Calculated properties

When the reaction AlH2(iPr-amd)* → AlH(iPr-amd)* + H* on Al-terminated Ni2Al3(10-11) (iPr-amd: N,N'-diisopropylacetamidinate) is calculated with harmonic transition-state theory on RPBE//rev-vdW-DF2, the base-10 logarithm of the forward reaction rate constant in s⁻¹ at 200 °C is 13.0, the base-10 logarithm of the forward reaction rate constant in s⁻¹ at 300 °C is 13.1, the base-10 logarithm of the forward reaction rate constant in s⁻¹ at 400 °C is 13.1, the log10(k_rev/s⁻¹) at 300 °C, per site at unit coverages is 8.1 and the log10 of the reactive sticking coefficient at 300 °C is -6.5. When the reaction SiH3Cl* → SiH2Cl* + H* on Si-terminated PtSi(011) (axes b < a < c) precovered with 3.8 CH3 per nm² (1.58 nm² cell) is calculated with harmonic transition-state theory on rev-vdW-DF2 (remark: this method missed its lab check on clean surfaces' barriers), the base-10 logarithm of the forward reaction rate constant in s⁻¹ at 200 °C is 9.7, the base-10 logarithm of the forward reaction rate constant in s⁻¹ at 300 °C is 10.0, the base-10 logarithm of the forward reaction rate constant in s⁻¹ at 400 °C is 10.2 and the log10(k_rev/s⁻¹) at 300 °C, per site at unit coverages is -0.1.